{"formula": "ZnIn₂Te₂Se₂", "sg": "C2", "xc": "r²SCAN", "hole effective mass m_h* harmonically averaged over directions [mₑ]": 0.248}
{"formula": "MgLaNi₂Ge₂", "sg": "P3̄m1", "case": "cell parameters taken from MgLaNi₂Si₂", "xc": "HSE", "DOS near E_F (about ±0.2 eV) [states/eV per atom]": 0.467}
{"formula": "TiPdIn", "sg": "Cmcm", "xc": "HSE", "remark": "doubtful: it includes the strain energy of another functional's geometry", "formation energy [eV per atom]": -0.6}
{"formula": "Zn₃S₂Se", "sg": "P4̄m2", "xc": "HSE", "calculated bandgap [eV]": 2.9}
{"formula": "AgY2ScC", "sg": "P4/mmm", "xc": "r²SCAN", "crystal density [g/cm^3]": 5.251, "average nearest-neighbor distance ⟨d_NN⟩ [Å]": 2.538, "a [Å]": 4.951, "unit-cell edge length c [Å]": 4.421, "average distance from the Ag site to its 12 nearest neighbors [Å]": 3.379}
{"formula": "TaW", "sg": "P2₁/m", "xc": "LAK", "mean atomic volume [Å3/atom]": 18}
{"formula": "wurtzite BeSe", "sg": "P6₃mc", "xc": "GGA-PBEsol", "lowest Γ-point phonon frequency excluding acoustic modes (imaginary reported as negative) [cm⁻¹]": 94.39, "orientation-averaged phonon thermal conductivity at 300 K [W/m·K]": 88.50, "lattice thermal conductivity κ_⊥ (normal to c) at 300 K [W/m·K]": 89.66, "c-axis phonon thermal conductivity κ_ph at T = 300 K [W/m·K]": 86.18, "mean phonon thermal conductivity κ_ph at 300 K, excluding phonon-isotope scattering [W/m·K]": 201.9}
{"formula": "MgGeSe₂", "sg": "P3̄m1", "xc": "CAM-B3LYP", "calculated bandgap [eV]": 3.7}
{"formula": "InGa2AlSb2As2", "sg": "Cm", "xc": "SevenNet-0 (machine-learned potential)", "remark": "without LO-TO splitting", "ω_max(Γ) [cm⁻¹]": 296}
{"formula": "Al₂O₃", "sg": "R3m", "case": "-1.2% biaxial strain parallel to (101̄0)", "xc": "rigid-ion Morse (force field)", "strain-induced change in total energy [meV atom⁻¹]": 2.334, "mean in-plane stress σ_∥ (positive = tensile) [GPa]": -3.566}
{"formula": "CdAt₂", "sg": "P4₂/nmc", "xc": "HSE06+D3", "crystal density [g/cm^3]": 6.507, "average nearest-neighbor distance ⟨d_NN⟩ [Å]": 2.895, "a [Å]": 4.505, "unit-cell edge length c [Å]": 13.39, "average distance from the Cd site to its 4 nearest neighbors [Å]": 2.895}
{"formula": "AuCuGa₂TeSe₃", "sg": "Cm", "xc": "HSE", "calculated bandgap [eV]": 0.5}
{"formula": "ordered Ga₂Te₂.₅Se₀.₅", "sg": "P1", "xc": "GGA-PBEsol", "mean atomic volume [Å3/atom]": 30}
{"formula": "CoGe2", "sg": "I4/mcm", "xc": "SevenNet-l3i5 (machine-learned potential)", "formation energy [eV per atom]": -0.2}
{"formula": "WGe2", "sg": "I4/mmm", "xc": "MS-B86bl", "DOS near E_F (about ±0.4 eV) [states/eV per atom]": 0.266}
{"formula": "ordered Sc₀.₅In₀.₂₅Al₀.₂₅N", "sg": "Cmmm", "case": "-2% biaxial strain parallel to (100)", "xc": "TASK", "calculated bandgap [eV]": 1.6}